Simulation summary

Formula	Symmetry	Functional	Result	experiment
PbH2S2	P-3m1	LDA	GH 6.75 GPa; Hill-averaged Young's modulus 18.44 GPa; elastic tensor component C11 37.02 GPa; elastic tensor component C12 26.50 GPa; elastic tensor component C13 16.15 GPa	-
Cu6S5Se	C222	PET-OMat-S (machine-learned potential)	GH 14.60 GPa; Hill-averaged Young's modulus 41.40 GPa; Poisson's ratio (Hill) 0.417; speed of sound (longitudinal, polycrystalline) 4.660 km/s; S-wave velocity of the polycrystalline material 1.754 km/s; ΘD (elastic) 225.7 K	-
cadmium telluride (CdTe)	Pnma	rev-vdW-DF2	GH 9.26 GPa; Hill-averaged Young's modulus 23.84 GPa; Poisson's ratio (Hill) 0.286; speed of sound (longitudinal, polycrystalline) 2.289 km/s; S-wave velocity of the polycrystalline material 1.252 km/s	CdTe (F-43m): shear modulus 14.2 GPa, Young's modulus 38 GPa (polycrystal, 298 K); CdTe (zincblende, F-43m): Poisson's ratio 0.41, longitudinal speed of sound 3.35 km/s, transverse speed of sound 1.7 km/s (300 K)
Co-Ag-Au compound CoAgAu5	R3m	EAM (force field)	GH 34.03 GPa; Hill-averaged Young's modulus 95.27 GPa; elastic tensor component C11 222.4 GPa; elastic tensor component C12 139.6 GPa; elastic tensor component C13 122.6 GPa; elastic tensor component C33 216.3 GPa	-
Cu-Pt-Au-In compound CuPt3Au3In3	P3m1	PET-OMat-S (machine-learned potential)	GH 21.09 GPa; Hill-averaged Young's modulus 59.60 GPa; elastic tensor component C11 146.7 GPa; elastic tensor component C12 112.5 GPa; elastic tensor component C13 76.75 GPa; elastic tensor component C33 203.3 GPa	-
FePt4Ni4	I4/mmm	EAM (force field)	GH 54.70 GPa; Hill-averaged Young's modulus 150.5 GPa; elastic tensor component C11 299.1 GPa; elastic tensor component C12 123.1 GPa; elastic tensor component C13 178.2 GPa; elastic tensor component C33 254.2 GPa	-
SnLa2N2Se2	I4/mmm	PBEsol	GH 56.18 GPa; Hill-averaged Young's modulus 141.1 GPa; elastic tensor component C11 204.2 GPa; elastic tensor component C12 98.83 GPa; elastic tensor component C13 43.62 GPa	-
Ni3Hf3Ge2Si	P-62m	PET-OMat-S (machine-learned potential)	GH 66.50 GPa; Hill-averaged Young's modulus 174.7 GPa; elastic tensor component C11 216.9 GPa; elastic tensor component C12 115.8 GPa; elastic tensor component C13 130.5 GPa; elastic tensor component C33 222.2 GPa	-